Computed values

Crystal  Case  Method  Zn-Cl internuclear distance for the bond formed in going from reactants to products [Å]  Bond order (Mayer) of the Zn–Cl bond formed on going from reactants to products
reactant adduct in the vapor-phase ligand-exchange step Ta(C<sub>2</sub>H<sub>5</sub>)(CH<sub>3</sub>)<sub>3</sub>Cl + Zn(C<sub>2</sub>H<sub>5</sub>)<sub>2</sub> → Ta(C<sub>2</sub>H<sub>5</sub>)<sub>2</sub>(CH<sub>3</sub>)<sub>3</sub> + Zn(C<sub>2</sub>H<sub>5</sub>)Cl  total electron spin 0  ωB97X-D3(BJ)  2.86  0.12